Simulation summary

crystal; symmetry; system; functional; remark; result
bare, unpassivated (110) In0.5Ga0.5As; -; "surface In atom (bonded to 3 As, and to O of the adsorbate; 0.5 Å below the adsorbate-free surface's top heavy atom) beside intact adsorbed O2, adsorbate coverage of 0.69 per nm²"; r²SCAN on r²SCAN+rVV10 geometries; "the alloy is an ordered stand-in; a bond of the surface opens"; "ground-state Bader charge of In 0.88 e; Bader charge of In with the core hole (hole charge included) 0.98 e"
a-InGaZnO4 at a low density of 5.24 g/cm³; -; metal atom (of those within 4 Å) whose 1s level changes most at an O vacancy (charge +2); HSE06 on r²SCAN geometries; "such values missed their lab check; a learned potential made the glass; some sites include a lasting rearrangement of the glass"; "average magnitude of C_Q(⁷¹Ga) over 8 such Ga sites 33.4 MHz; ⁷¹Ga QCC magnitude (C_Q), min. of 8 sites where the metal is Ga 6.9 MHz; maximum absolute ⁷¹Ga quadrupolar coupling constant C_Q among 8 sites where that atom is Ga 64.6 MHz; 1σ dispersion of the absolute quadrupole coupling constant C_Q of gallium-71 over 8 sites occupied by gallium 20.7 MHz"
diffusion of the pair of substitutional Cl and a vacancy on Co sites in bulk CoSi2; -; -; RPBE; "the same calculation in r2SCAN missed its lab check; a path might leave an antisite behind"; Em 2.36 eV
hydroxylated (101) face of α-cristobalite (SiO2) bearing 4.9 Q³ silanols per nm²; -; "etch step (*O)SiF3 + HF(g) + MeOH(g) → *OH + CH3OH(g) + SiF4(g) (HF breaking the last Si-O back bond, with MeOH as the proton's relay; once the site has reacted with 2 HF), computational cell spanning 1.63 nm² in the surface plane"; HSE06-D3(BJ)//r²SCAN+rVV10 with a CCSD(T) cluster correction; not checked against measurements; "combined adsorption energy E_ads of both molecules in the pre-reaction complex (negative if favourable) -1.12 eV; energy of reaction for infinitely separated reactants and products -0.01 eV; reaction energy from separated reactants to adsorbed products -1.08 eV; energy cost of releasing both volatile products from the surface into the gas phase 1.07 eV"
cubic AlRu; Pm-3m; Rh(Ru) center, Δμi ≤ 0 and vacancy E_f ≥ 0 as the only bounds on the rich limits, no limits from other compounds; r2SCAN; not checked against measurements; "Rh impurity formation energy in the Ru-rich limit, referenced to bulk Rh -1.08 eV; Rh impurity formation energy in the Al-rich limit, referenced to bulk Rh -2.50 eV"
Pt on Si's site with added H near the interface of HfO2/SiO2 on Si0.75Ge0.25(001) strained to Si; -; 3.1 Å into the Si0.75Ge0.25 from interface 1, the upper (001) face of Si0.75Ge0.25 against SiO2; r2SCAN; "one site in one model; not checked against measurements"; "energy gain on capture of a free H atom (positive if bound) without change of the charge state 0 2.27 eV; energy gain on capture of a free H atom (positive if bound) without change of the charge state -1 2.52 eV; binding energy (BE) relative to gas-phase atomic H (EF − E_VBM = 0 in Si0.75Ge0.25, positive means bound) 2.27 eV; Eb vs. free H atom (EF = Ev + Eg/2 in Si0.75Ge0.25, > 0 if bound) 2.49 eV; energy gain on capture of a neutral H atom from vacuum (Fermi level at the Si0.75Ge0.25 conduction-band minimum, positive if exothermic) 2.52 eV"
orthorhombic HfO2; Pca21; Y(Hf)-Mg(Hf), energetically preferred configuration in each charge state; r2SCAN; not checked against measurements; V_rel (q = 0) 7.6 Å^3
the gas-phase ligand exchange RuOF4 + BCl3 → RuOClF3 + BCl2F; -; -; r²SCAN-D4//ωB97X-D3(BJ); not checked against measurements; ΔH_rxn at 298 K -95.7 kJ mol⁻¹
hydroxylated anatase TiO2(001) surface (4.7 terminal OH/nm²); -; "surface O atom (bonded to 2 H and Ti; donating an H bond to O; 0.4 Å above the adsorbate-free surface's top heavy atom) beside reacted MeSO3H (split into CH3O3S (on Ti) and H (on O)), adsorbate coverage of 0.78 per nm²"; r²SCAN+rVV10; "the real surface's full reconstruction is left out; other products may be lower"; "d_min(O–H) 0.97 Å; distance from O to its farthest bonded H neighbor 1.00 Å; O–Ti bond length 2.08 Å; H···acceptor distance of the hydrogen bond donated to O 1.63 Å"
pristine Ru(0001); -; N atom (bonded to O and Co, and to 2 Ru of the surface) of intact adsorbed Co(CO)3(NO), adsorbate coverage of 0.99 per nm²; r²SCAN ΔSCF on r²SCAN+rVV10 geometries; "its lab check passed, but had no case like this; partly dissociated, with a bond stretched by over 18%"; N 1s core-level binding energy relative to EF (calibrated against one experimental peak) 398.87 eV
polar orthorhombic (Pca21) HfO2 with Mg on 3.12% of the cation sites and W on 3.12% of the cation sites; -; stress-free, one quasi-random Hf30MgWO64 cell, single domain, axis 1 the long one and 3 along the polarization as counted from fluorite; PBEsol; not checked against measurements; "stiffness matrix element C11 366 GPa; stiffness matrix element C22 386 GPa; stiffness matrix element C33 378 GPa; stiffness matrix element C23 126 GPa; stiffness matrix element C13 109 GPa; stiffness matrix element C12 142 GPa"
orthorhombic IrSi; Pnma; vacancy-mediated migration of Cr, Ir-substitutional, in a pair with V_Ir, axes chosen so that c > a > b; r2SCAN; -; "chromium Bader net charge in the minimum-energy state 0.87 e; local magnetic moment on Cr in the most stable configuration 2.93 μB; defect relaxation volume in the ground state -4.3 Å^3; minimum Cr-Si distance in the ground state 2.44 Å; minimum Cr-Ir distance in the ground state 2.74 Å"